{"formula": "silicon-I", "case": "Ti at an interstitial site, charge +1, spin 3/2, about Td symmetry, nucleus: Si with 4 Si at 2.36 Å, 8.06 Å from the atom with the most spin, mean of 24 alike", "xc": "hybrid DFT (HSE06)", "remark": "the isotropic part lacks core polarization", "isotropic part of the ²⁹Si hyperfine tensor [MHz]": -1.12, "anisotropic ²⁹Si hyperfine constant b (A∥ = a + 2b) [MHz]": -0.05}